L12 TiPd3 (Pm-3m), -1.2% biaxial strain in the (111) plane
functional: HSE06 hybrid DFT
remark: doubtful: the average over energy may be far from the value at the Fermi level itself, and can even change the other way
DOS within ~0.2 eV of EF: 0.291 states/eV per atom
Fermi-surface average of vF: 3.235 10⁵ m/s